r2SCAN run on Y5Ni2Sn (I4/mcm) finished: saturation magnetisation μ_0M_s = 0.019 T, Fermi-level spin polarization = -12 %
r²SCAN+U run on α-Fe2O3 (R-3c) finished: electron effective mass in the ab plane = 5.6 m0, me* along c = 33 m0
r2SCAN run on LaPd2Au (Pmma) finished: unscreened free-carrier plasma energy ħω_p = 3.28 eV, smallest principal value of unscreened ħω_p = 3.21 eV, lowest-energy plasmon = 9.89 eV, localised surface plasmon Q factor (−ε1/ε2) for 633 nm light = 0.06, solar-weighted absorptance of an optically thick sample = 44 %, visible transmittance T_vis at a film thickness of 10 nm = 27 %
r2SCAN run on Y3Pt2ZnIn3 (P-62m) finished: average volume per atom = 21.7 A^3/atom
r2SCAN run on La5Au2C2 (Pbam) finished: elastic constant C44 = 23.6 GPa, elastic constant C55 = 22.2 GPa, elastic constant C66 = 14.9 GPa
r2SCAN run on SrNb2S4 (Pbcm) finished: ⟨q_Bader⟩(Sr) = 1.53 e, ⟨q_Bader⟩(Nb) = 1.53 e, ⟨q_Bader⟩(S) = -1.15 e
r²SCAN+rVV10 run on Ta4VTe4 (Pbam) finished: site-projected magnetic moment of V = 0.20 μ_B
r2SCAN run on BaPr2FeS5 (I4/mcm) finished: mean Bader basin volume V_Bader of Ba = 26.2 Å³, mean Bader basin volume V_Bader of Pr = 19.2 Å³, mean Bader basin volume V_Bader of Fe = 12.3 Å³, mean Bader basin volume V_Bader of S = 27.3 Å³
r2SCAN run on Ta2MoB6 (P6/mmm) finished: N(EF) with SOC = 0.32 per eV per atom
r2SCAN run on Y2PdSn (P21/m) finished: electron occupation of the 4d subshell per yttrium atom = 1.9, centre of gravity of the occupied Y 4d states with respect to the Fermi energy = -2.08 eV, electron occupation of the 4d subshell per palladium atom = 9.3, centre of gravity of the occupied Pd 4d states with respect to the Fermi energy = -3.36 eV, electron occupation of the 5s subshell per tin atom = 1.4, centre of gravity of the occupied Sn 5s states with respect to the Fermi energy = -7.61 eV
r2SCAN run on La3CoGaS7 (P63) finished: DOS effective mass md* of the conduction band = 10 m0, conduction band effective density of states Nc at room temperature = 8.2e+20 per cm³, separation between the lowest conduction band and the next one of the same spin = 0.00 eV, hole mass = 3.8 m0, mh* (DOS) = 3.1 m0, effective density of states in the valence band at room temperature = 1.4e+20 per cm³
r2SCAN run on KGaGeO4 (P31c) finished: size of the Ga NMR quadrupolar coupling CQ = 8.09 MHz, highest nuclear quadrupole resonance frequency of gallium = 4.04 MHz, Ge-site Vzz = 1.11 ×10²¹ V/m², asymmetry parameter η of the Ge EFG tensor = 0.00, size of the Ge NMR quadrupolar coupling CQ = 5.27 MHz, highest nuclear quadrupole resonance frequency of germanium = 0.879 MHz
r2SCAN run on ScCo2Zn4 (I4/mmm) finished: ρλ along the worst axis = 38.7 ×10⁻¹⁶ Ω m²
r²SCAN+rVV10 run on Cs3SrCd2Cl9 (P-3m1) finished: energy above hull (E_hull) = 13 meV atom⁻¹, atomisation energy per atom = 3.39 eV per atom, ρ_calc = 3.73 g/cm3
r²SCAN+rVV10 shifted to the HSE06 gap run on Pb2Br3F (C2/m) finished: absorption threshold for vertical transitions at α = 1 μm⁻¹ = 3.73 eV, calculated absorption onset energy minus bandgap = 0.39 eV, absorption threshold for vertical transitions at α = 10 μm⁻¹ = 4.37 eV, direct absorption coefficient at 589 nm = 0.00 per μm, theoretical maximum power conversion efficiency of a 0.5 μm thick solar cell from direct absorption = 0.5 %
r²SCAN+rVV10 run on Sr2N (P-3m1) finished: ρλ along the worst axis = 251 ×10⁻¹⁶ Ω m²
r²SCAN+U run on Cu2Pt3O8 (C2/m) finished: heat of formation = -0.67 eV per atom
r2SCAN run on Ta8Nb2Al (P-1) finished: interband part of Im ε(ω) at a photon energy of 0.5 eV = 159, interband part of Im ε(ω) at a photon energy of 0.75 eV = 72, interband part of Im ε(ω) at a photon energy of 1 eV = 44, interband part of Im ε(ω) at a photon energy of 1.25 eV = 32, interband part of Im ε(ω) at a photon energy of 1.5 eV = 24, interband part of Im ε(ω) at a photon energy of 2 eV = 17
r²SCAN+rVV10 run on ordered Rb2Te0.5Se0.5 (P4/mmm) finished: average volume per atom = 46.4 A^3/atom
r²SCAN+rVV10 run on Li2BeSiTe4 (I-4) finished: slope of Eg versus pressure = -53.6 meV/GPa, calculated volume deformation potential of the band gap aV = 1.85 eV, calculated dE_g^dir/d ln V = 2.94 eV, inverse volume compressibility = 34.6 GPa
r²SCAN+U run on NaNi2O4 (Pc) finished: net spin moment = 0.00 μB per atom
r2SCAN run on TiNi12Ge3 (P4/mmm) finished: ε1 at 633 nm = -13, imaginary part of the dielectric constant at a wavelength of 633 nm = 30
GW (G0W0@HSE06) run on CdIn4As4S (R3m) finished: calculated E_gap = 0.59 eV
r2SCAN run on Ni3Cu13 (Amm2) finished: mean Bader basin volume V_Bader of Ni = 11.3 Å³, mean Bader basin volume V_Bader of Cu = 11.2 Å³